Simulation summary

Co4RuNi intermetallic (#187) by r2SCAN+rVV10 → DOS near E_F (about ±0.2 eV) 0.771 states/eV per atom, spin polarization near the Fermi level -39.04 %, maximum local spin moment 1.936 μB, orbital magnetic moment μ_L of the most magnetic species 0.076 μB
Nb2V3Fe intermetallic (#166), +0.8% (0001) biaxial strain by SCAN+rVV10 → DOS near E_F (about ±0.2 eV) 0.826 states/eV per atom
tungsten ruthenium palladium silicide W2RuPd2Si4 (#156) by DFT (LDA) → DOS near E_F (about ±0.2 eV) 0.393 states/eV per atom
Rb2UBr6 (Fm-3m), +4.5% biaxial strain in the (001) plane, other dimensions held by DFT-PBEsol (remark: doubtful) → DOS near E_F (about ±0.2 eV) 1.107 states/eV per atom, spin polarization near the Fermi level 100 %
RuRe3 intermetallic (#11) by vdW-DF-cx → DOS near E_F (about ±0.2 eV) 0.887 states/eV per atom
Mg (#229) by DFT-PBEsol → DOS near E_F (about ±0.2 eV) 0.418 states/eV per atom, mean Fermi speed 10.99 10⁵ m/s, c11 35.45 GPa, c12 38.64 GPa, c44 32.21 GPa
FeCoPt4Ni4 (P4mm) by DFT-HSE06 → DOS near E_F (about ±0.2 eV) 0.361 states/eV per atom, spin polarization near the Fermi level -40.38 %, maximum local spin moment 3.421 μB
samarium titanium gallium nitride SmTi2GaN (#123), 3 GPa by DFT-PBEsol → DOS near E_F (about ±0.2 eV) 1.880 states/eV per atom, spin polarization near the Fermi level 64.06 %, maximum local spin moment 5.273 μB
SrCaFeGeO6 (#216) by DFT-HSE06 → DOS near E_F (about ±0.2 eV) 0.113 states/eV per atom, spin polarization near the Fermi level 99.95 %, maximum local spin moment 3.713 μB
Sr2AuZn (P21/m), +1.5% biaxial strain in the (001) plane by DFT-r2SCAN → DOS near E_F (about ±0.2 eV) 0.696 states/eV per atom, energy difference ΔE with respect to the unstrained lattice 1.646 meV per atom, average in-plane stress (σ_xx + σ_yy)/2 (tensile > 0) 0.558 GPa
Zr3W2 intermetallic (#139) by DFT-r2SCAN → DOS near E_F (about ±0.2 eV) 1.398 states/eV per atom
Ta2PtNiCu2Al2 (#115) by vdW-DF → DOS near E_F (about ±0.2 eV) 0.471 states/eV per atom